Computed values

copper (100) (clean starting surface, added chlorine coverage 1.0 nm⁻²), recoil ejection of Cu from the surface, surface-normal outward recoil, E_r = 5.337 eV, Cu with 8 Cu-Cu / 1 Cu-Cl bonds to the surface, 1.67 Å below the topmost atom, lateral cell 1.01 nm², 0 K, one trajectory / r2SCAN molecular dynamics / force pulling the Cu back (at 14.33 fs) 1.66 eV/Å / force pulling the Cu back (at 26.5 fs) 2.18 eV/Å / force pulling the Cu back (at 42.7 fs) 1.59 eV/Å / force pulling the Cu back (at 60.83 fs) 1.52 eV/Å / force pulling the Cu back (at 82.05 fs) 1.45 eV/Å / force pulling the Cu back (at 107.79 fs) 1.07 eV/Å